Sr2TiGeO6 [Fm-3m]
functional: PBEsol+U
bulk modulus: 186 GPa

AlScYN3 [#156], (0001) in-plane biaxial strain of +0.5%
functional: DFT-PBEsol
lattice constant a: 3.196 Å
lattice constant c: 7.687 Å
density: 4.954 g/cm³
mean distance to the nearest neighbour: 2.216 Å
shortest distance from N to its first shell of neighbours: 2.149 Å
longest distance from N to its first shell of neighbours: 2.345 Å

InYN2 [#129], (001) in-plane biaxial strain of +0.75%
functional: DFT-PBEsol
energy relative to the unstrained cell: 1.186 meV/atom
mean in-plane stress, positive in tension: 2.043 GPa

CaSnO2 [R3m]
functional: PBE0@PBE
theoretical band gap: 3.28 eV